First-principles data

- C3H2AgN3O3 (P21/c): r²SCAN+rVV10 mh* (2° from a) 4.5 m_0, hole effective mass along the b axis 32 m_0
- NaBi2USe6 (R3): r²SCAN+rVV10 hole effective mass in the ab plane 0.64 m_0, m*h,∥c 0.79 m_0
- La2Ag2O2TeSe (P4mm): r2SCAN hole effective mass in the ab plane 0.43 m_0, m*h,∥c 1.6 m_0
- Rb2CuRhBr6 (P-3m1): r²SCAN+rVV10 hole effective mass in the ab plane 6.6 m_0, m*h,∥c 33 m_0
- Ba3CaOs2O9 (P-3m1): r2SCAN hole effective mass in the ab plane 2.0 m_0, m*h,∥c 4.6 m_0
- FrCdCmSe3 (Cmcm): r²SCAN+rVV10 effective mass of holes in the a direction 0.61 m_0, m*h,∥c 2.8 m_0, hole effective mass along the b axis 3.5 m_0
- K2Ce2CoO6 (C2/m): r²SCAN+U mh* (5° from a) 3.4 m_0, hole effective mass at 5 degrees from the direction perpendicular to the ab plane 18 m_0, hole effective mass along the b axis 19 m_0
- alpha-cadmium orthotellurate: r2SCAN mh at 13° to [001] 3.4 m_0, hole mass mh (⊥ to that direction) 3.1 m_0
- YCuSeS (P3m1): r2SCAN hole effective mass in the ab plane 0.60 m_0, m*h,∥c 1.1 m_0
- Li2MnCrF6 (P1): r²SCAN+U mh* (27° from b*) 6.4 m_0, mh at 16° to [001] 22 m_0
- MnVF6 (P-1): r²SCAN+U effective hole mass along a direction 16 degrees from the crystallographic b axis 5.9 m_0, effective hole mass 15° away from the [10−1] direction 6.2 m_0, effective hole mass 3° away from the [1−11] direction 19 m_0
- RbMnO2 (P-1): r²SCAN+U hole effective mass at 5 degrees from the direction perpendicular to the ab plane 17 m_0
- cesium tetrachlorochromate(II) (Cs2CrCl4) (Cmce): r²SCAN+U+rVV10 hole effective mass along the b axis 1.3 m_0, m*h,∥c 1.4 m_0
- CsZn4Sb3O12 (R3): r2SCAN hole effective mass in the ab plane 5.0 m_0, m*h,∥c 14 m_0
- C7H4O2ClF (P-1): r²SCAN+rVV10 mh* (5° from a) 2.6 m_0, mh* (12° from b*) 18 m_0
- CrSe2 (P63/mmc): r²SCAN+rVV10 hole effective mass in the ab plane 1.7 m_0, m*h,∥c 0.63 m_0
- Cs3PrEr2Te6 (C2/m): r²SCAN+rVV10 effective mass of holes in the a direction 0.38 m_0, hole effective mass along the b axis 0.39 m_0, hole effective mass perpendicular to the ab plane 2.7 m_0
- Ba7Ir(BO3)6 (R-3): r2SCAN hole effective mass in the ab plane 31 m_0, m*h,∥c 37 m_0
- CsAgFe2I8 (P-3): r²SCAN+U+rVV10 hole effective mass in the ab plane 3.9 m_0, m*h,∥c 2.1 m_0
- Li2TcF7 (C2/c): r2SCAN m*h,∥c 14 m_0
- CaGe2VO7 (C2): r²SCAN+U effective hole mass 3° away from the [101] direction 9.4 m_0, effective hole mass 18° away from the [10−1] direction 33 m_0, hole effective mass along the b axis 44 m_0
- CsAgTe2 (C2/m): r²SCAN+rVV10 effective hole mass 5° away from the [101] direction 0.18 m_0, effective hole mass 15° away from the [10−1] direction 1.1 m_0, hole effective mass along the b axis 1.8 m_0
- potassium lead chloride (KPb2Cl5) (P21/c): r²SCAN+rVV10 hole effective mass at 13 degrees from the direction perpendicular to the ab plane 1.4 m_0, hole effective mass along the b axis 2.9 m_0, mh* (13° from a) 4.2 m_0
- C12H12N10NiO4S2 (P-1): r²SCAN+rVV10 effective hole mass 19° away from the [110] direction 6.7 m_0, effective hole mass 19° away from the [1−10] direction 31 m_0
- NiP5O14 (P21/c): r²SCAN+U mh* (3° from a) 18 m_0, hole effective mass along the b axis 26 m_0
- Sr2N2S (C2/c): r2SCAN mh at 16° to [001] 2.0 m_0, hole effective mass along the b axis 2.5 m_0, hole effective mass mh* at 16° from the (100) normal 9.5 m_0
- AgCdCl4 (P21/c): r²SCAN+rVV10 hole effective mass perpendicular to the bc plane 5.0 m_0, m*h,∥c 6.4 m_0, hole effective mass along the b axis 18 m_0
- Ba2InF8 (C2/m): r2SCAN effective hole mass 13° away from the [10−1] direction 11 m_0, hole effective mass at 29 degrees from the direction perpendicular to the ab plane 13 m_0, hole effective mass along the b axis 19 m_0
- RbAg2MnCl6 (P-1): r²SCAN+U+rVV10 effective hole mass 4° away from the [1−10] direction 2.2 m_0, effective hole mass 12° away from the [11−1] direction 19 m_0, effective hole mass 17° away from the [111] direction 46 m_0
- In7Cr9S24 (Cm): r2SCAN m*h,∥c 1.1 m_0, hole effective mass perpendicular to the bc plane 16 m_0
- Ag6Au2Se3S (C2): r2SCAN hole effective mass perpendicular to the ab plane 0.81 m_0, hole effective mass along the b axis 0.95 m_0, effective mass of holes in the a direction 1.1 m_0
- C18H15N3O (P21): r²SCAN+rVV10 hole effective mass along the b axis 6.8 m_0